Computed values

1. manganese monoboride [I41/amd, tetragonal]: AM05 (remark: doubtful: it includes the strain energy of another functional's geometry) formation enthalpy -0.54 eV per atom [experiment: MnB (Pnma): formation enthalpy = -75.3 kJ/mol (298 K)]
2. K2LaYO4 (potassium lanthanum yttrium oxide) [P2/m, monoclinic]: r²SCAN formation enthalpy -2.98 eV per atom
3. TiNb5Ge3 [R3]: r²SCAN formation enthalpy -0.06 eV per atom
4. Mg5Ag6Al [Immm]: HSE formation enthalpy -0.22 eV per atom